| formula | space group | case | functional | remark | result |
|---|---|---|---|---|---|
| α-Al2O3 | R-3c | P on Al's site, charge -4, atom: O with 3 Al at 1.76 to 2.02 Å, 1 P at 1.81 Å and 1 O at 2.22 Å, 1.8 Å from the defect | r2SCAN ΔSCF | such values missed their lab check | O 1s binding energy shift with respect to the pristine bulk -2.39 eV; initial-state component of the oxygen 1s XPS chemical shift, referenced to the defect-free host -2.09 eV; screening contribution to the O 1s binding-energy shift with respect to the pristine crystal -0.30 eV |
| low quartz (SiO2) | - | fluorine-germanium pair (F_i–Ge_Si), charge -1, atom: O with 1 Si at 1.62 Å and 1 Ge at 1.79 Å, 1.8 Å from the defect | r2SCAN ΔSCF | such values missed their lab check | O 1s binding energy shift with respect to the pristine bulk -1.92 eV; initial-state component of the oxygen 1s XPS chemical shift, referenced to the defect-free host -1.41 eV; screening contribution to the O 1s binding-energy shift with respect to the pristine crystal -0.51 eV |
| amorphous In-Zn mixed oxide with a molar In-to-Zn ratio of 1:1 | - | O atom (of a hydroxyl; neighbours In at 2.24 Å (which has 5 O), In at 2.31 Å (5 O), In at 2.52 Å (6 O); H at 0.971 Å; 0.97 Å from the defect) at interstitial H (charge -1; as a hydroxyl; nearest metals In at 2.7 Å, In at 2.7 Å, In at 2.9 Å, In at 3.1 Å and Zn at 3.1 Å) | HSE06 ΔSCF on r2SCAN geometries | a learned potential made the glass; it may ionize in a larger cell; metals trap two of the electrons, and in HSE06 such forms are almost never as stable as charge +1; includes a lasting rearrangement of the glass; without the cell's charged background, about 0.2 eV higher per unit of positive charge | oxygen 1s core-level binding energy minus its mean value in the film without defects 1.38 eV |
| SiO2/Si(001) (model 3) | - | O atom (bonded to 2 Si at 1.60 Å with an angle of 156°; 2.9 Å from the defect's centre; 4.6 Å into the amorphous SiO2 from the interface) at an O dangling bond (backed by one Si) with F in place of the O (charge 0; 5.4 Å into the amorphous SiO2 from the interface) in a stack | r2SCAN ΔSCF on HSE06 geometries | atoms' shifts narrowly missed their lab check; one small model of the interface | O 1s core-level shift relative to the same atom in the defect-free structure -0.37 eV |
| Ga2O3 in the amorphous state | - | O atom (of a hydroxyl; neighbours Ga at 1.86 Å (which has 4 O), Ga at 1.96 Å (5 O); H at 0.994 Å; 0.99 Å from the defect) at interstitial H (charge +1; as a hydroxyl; nearest metals Ga at 2.4 Å, Ga at 2.5 Å, Ga at 2.6 Å, Ga at 2.7 Å and Ga at 3.2 Å) | LAK ΔSCF on r2SCAN geometries | a learned potential made the glass; without the cell's charged background, about 0.2 eV higher per unit of positive charge | oxygen 1s core-level binding energy minus its mean value in the film without defects 1.56 eV |
| As-terminated In0.5Ga0.5As(001) capped with Al2O3 | - | O atom (bonded to 3 Al at 1.79 to 1.85 Å; 4.1 Å into the amorphous Al2O3 from the interface) in a stack | HSE06 ΔSCF | atoms' shifts narrowly missed their lab check; one small model of the interface; the alloy is an ordered stand-in | O 1s binding energy shift relative to the average inside the amorphous Al2O3 0.21 eV |
| amorphous HfO2 on amorphous InGa3Zn2O8 | - | O atom (bonded to 1 Ga at 1.90 Å and 2 Hf at 2.01 to 2.05 Å; 0.7 Å into the amorphous HfO2 from the interface) in a stack | HSE06 ΔSCF | atoms' shifts narrowly missed their lab check; one small model of the interface; includes this model's interface dipole | O 1s binding energy shift relative to the average inside the amorphous InGa3Zn2O8 0.10 eV |
| m-HfO2(010) with TiN(001) top and bottom electrodes and 3.7 additional O atoms per nm² | - | O atom (bonded to 4 Hf at 2.05 to 2.22 Å; 2.6 Å from the defect's centre; 4.5 Å into the monoclinic HfO2(010) from the electrode's outer plane) at interstitial O (2.0 Å into the monoclinic HfO2(010) from the electrode's outer plane) in a stack | PBEsol ΔSCF on r2SCAN geometries | atoms' shifts narrowly missed their lab check; one small model of the interface; includes a wider rearrangement of the stack | O 1s core-level shift relative to the same atom in the defect-free structure 0.31 eV; contribution of initial-state effects to the oxygen 1s XPS shift compared with the same atom without the defect 0.22 eV; ΔEB^final(O 1s), screening term only, vs. the same atom without the defect 0.09 eV |